compound	symmetry	method	result
UIn3	Pm-3m	DFT-r2SCAN	N(EF) with SOC 0.49 per eV per atom
V4Pd5Pt4	I4/m	DFT-r2SCAN	N(EF) with SOC 0.78 per eV per atom
W8Fe	I4/mmm	DFT-r2SCAN	N(EF) with SOC 0.33 per eV per atom; E_coh (SOC) 7.17 eV atom⁻¹
Mg5Pt4Ag	P4/mmm	DFT-r2SCAN	N(EF) with SOC 0.23 per eV per atom
Rh2AuIn	Fm-3m	DFT-r2SCAN	N(EF) with SOC 1.02 per eV per atom
W7Cr	R-3m	DFT-r2SCAN	N(EF) with SOC 0.43 per eV per atom; E_coh (SOC) 7.01 eV atom⁻¹
AuZn2	Cmcm	DFT-r2SCAN	N(EF) with SOC 0.24 per eV per atom
Sr2Mg3Ir2	C2/m	DFT-r2SCAN	N(EF) with SOC 0.43 per eV per atom
CaAu2Ga2	I4/mmm	DFT-r2SCAN	N(EF) with SOC 0.41 per eV per atom
La4Ir2In5	P2/m	DFT-r2SCAN	N(EF) with SOC 0.60 per eV per atom
W3Pt2N	P4132	DFT-r2SCAN	N(EF) with SOC 0.26 per eV per atom; E_coh (SOC) 6.57 eV atom⁻¹
Ni5Pt2Ga2	C2/m	DFT-r2SCAN	N(EF) with SOC 0.87 per eV per atom